First-principles data

SbIn3O6 in P21/m, #11 was studied in r²SCAN, where its first-shell ⟨d⟩ at the O site equals 2.238 Å. LaAuO2 in P2/c, #13 was studied in r²SCAN, where its first-shell ⟨d⟩ at the O site equals 2.301 Å.